Calculations on Cd2ZnSeTe2 (space group Imm2) with DFT-PBEsol yield a volume of 30 Å³ per atom.

Calculations on MgZnO2 (space group P-6m2) with MACE-MPA-0+D3(BJ) (machine-learned potential) yield a volume of 11 Å³ per atom.

With DFT-PBE, we obtain for Ba2SbI (space group P4/mmm) (+1.6% biaxial strain in the (001) plane) (remark: doubtful) a density of states within about 0.2 eV of the Fermi level of 0.136 states/eV per atom.

Calculations on V2STe2 (space group P-6m2) (spins alternating (11-20) planes) with DFT-PBEsol yield a calculated band gap of 0.0 eV.

With DFT-PBE, we obtain for ZrRuSi (space group P-62m) (+6.75% shear strain between [1-100] and [11-20]) a density of states within about 0.2 eV of the Fermi level of 0.455 states/eV per atom.

Calculations on vacancy-ordered double perovskite Rb2SnCl6 (+3% uniaxial strain along [110]) with DFT-r2SCAN yield a static dielectric constant of 7.

With DFT-r2SCAN, we obtain for Cd2SeTe (space group P3m1) a bulk modulus of 45 GPa.

With DFT-PBEsol, we obtain for monoclinic Ga2O3 a calculated band gap of 2.2 eV. When it is measured, the band gap is 4.9 eV (direct).

Calculations on In2TeS (space group R-3m) (at 1 GPa) with DFT-PBEsol yield a lattice constant a of 4.148 Å, a lattice constant c of 19.91 Å, a density of 6.539 g/cm³, a mean distance to the nearest neighbour of 2.865 Å, a shortest distance from In to its first shell of neighbours of 2.814 Å and a longest distance from In to its first shell of neighbours of 3.020 Å.

Calculations on Pb4S3Se (space group R-3m) (-2.4% uniaxial strain along [0001]) with DFT-PBE yield a lowest optical phonon at the zone centre (negative if imaginary) of 28.62 cm⁻¹.

With B3LYP, we obtain for LiInTe2 (space group P3m1) (+2.25% biaxial strain in the (0001) plane, other dimensions held) a calculated smallest direct gap of 0.855 eV. Experiment gives unstrained LiInTe2 (chalcopyrite, I-42d) a band gap of 1.46 eV.

With DFT-r2SCAN, we obtain for ZrVN2 (space group Imm2) (remark: doubtful: it includes the strain energy of another functional's geometry) a formation energy of -1.4 eV per atom.